(0 1 0) AsCuFr surface (space group C2/m), 8.3-Å-thick slab by r2SCAN+SOC => E_vac − EF 3.81 eV
(0 1 0) As₂CrMo surface (space group Pmc2₁), 18.7-Å-thick slab by r²SCAN => E_vac − EF 3.36 eV
(1 1 0) BiRu₂Sc surface (space group Fm3̄m), 6.8-Å-thick slab by GGA-PBEsol => E_vac − EF 4.08 eV
La3Cu (space group P4/mmm), (110) surface, 12.8 Å film by HSE => E_vac − EF 2.71 eV
(1 0 0) AsCr₂ surface (space group P4/nmm), 10.5-Å-thick slab by GGA-PBEsol (remark: doubtful) => E_vac − EF 4.46 eV
ZrIrAs (space group P-62m), (10-10) surface, 17.0 Å film by r²SCAN => E_vac − EF 3.64 eV
(1 0 0) Al₂PdZr₂ surface (space group P4/mbm), 9.7-Å-thick slab by HSE => E_vac − EF 3.40 eV
(0001) AlSiTa surface (space group P3₂12), 6.7-Å-thick slab by rev-vdW-DF2 => E_vac − EF 4.19 eV
(1 0 1) nickel(II) selenide surface (space group P4₂/mnm), 9.3-Å-thick slab by r²SCAN => E_vac − EF 5.25 eV
TiMoSe4 (space group Cm), sheet, 4 layers by LDA => E_vac − EF 5.92 eV
AuBa₃, (112̄0) slab, with a thickness of about 14 Å by r²SCAN => E_vac − EF 2.39 eV
(0 1 0) Al₅Fe₆Mn surface (space group Cmmm), 12.0-Å-thick slab by SCAN+rVV10 (remark: doubtful) => E_vac − EF 4.75 eV
(1 1 0) NiPtSb₄ surface (space group P2/m), 12.6-Å-thick slab by WC => E_vac − EF 4.65 eV
MnTe2 (space group Pa-3), (001) surface, 6.3 Å film by HSE (remark: doubtful: this k-mesh is coarse for a metal) => E_vac − EF 4.65 eV
Pt2Cu (space group I4/mmm), (001) surface, 5.6 Å film by HSE => E_vac − EF 5.93 eV
(1 1 0) AuGeLa₂ surface (space group P4/mmm), 10.3-Å-thick slab by HSE => E_vac − EF 3.36 eV
(1 0 1) Ni₂SbZr₂ surface (space group P4/mbm), 9.6-Å-thick slab by HSEsol => E_vac − EF 3.49 eV
La₈PdSn₂, (001) slab, ~13 Å thick, indexed on the ordered crystal's axes, outermost La replaced by Lu by GGA-PBEsol => E_vac − EF 3.25 eV
(1 0 0) Ag₂BeSe₄Sn surface (space group I4̄), 11.8-Å-thick slab by GGA-PBEsol (remark: doubtful: the k-mesh, or the interpolation on it, may be too coarse) => E_vac − EF 5.30 eV
(1 0 0) PRh₃Y surface (space group I4mm), 7.9-Å-thick slab by r2SCAN+SOC => E_vac − EF 4.09 eV
(112̄0) AuLa₂Si₂Zn surface (space group P6̄m2), 6.4-Å-thick slab by HSE => E_vac − EF 3.71 eV
ZrPdAg (space group I4mm), (100) surface, 8.7 Å film by r2SCAN+SOC => E_vac − EF 3.95 eV
(112̄0) Co₅Pd₃ surface (space group R3m), 5.2-Å-thick slab by r²SCAN => E_vac − EF 4.49 eV
(1 0 0) GaPd₂SiSr surface (space group P4/nmm), 6.4-Å-thick slab by LDA => E_vac − EF 3.77 eV
(1 1 0) Mn₈Si surface (space group I4/mmm), 5.2-Å-thick slab by GGA-PBEsol (remark: doubtful) => E_vac − EF 4.86 eV
(1 1 0) Al₃Fe₄Si surface (space group P4/mmm), 9.9-Å-thick slab by GGA-PBEsol => E_vac − EF 4.76 eV
Ba2SrSn2Sb4 (space group C2/m), (010) surface, 10.7 Å film by GGA-PBEsol => E_vac − EF 3.31 eV
(1 1 0) CoSn₄ surface (space group I4₁/acd), 8.7-Å-thick slab by HSE => E_vac − EF 4.25 eV
(1 0 0) GaPSbSr₂ surface (space group P2₁/m), 20.9-Å-thick slab by r²SCAN (remark: doubtful: the cells may differ in a second way, such as a distortion that only some of them made, so their differences needn't come from the stated change) => E_vac − EF 3.07 eV
(1 1 0) Al₄Cu₃Mn surface (space group P4/mmm), 8.2-Å-thick slab by HISS => E_vac − EF 4.49 eV
(1 0 0) Rh₂Y₂Zn surface (space group Immm), 10.2-Å-thick slab by r2SCAN+D3(BJ) => E_vac − EF 3.44 eV
cubic Rb3Bi (space group Fm-3m), (110) surface, 15.8 Å film by GGA-PBEsol (remark: doubtful) => E_vac − EF 2.52 eV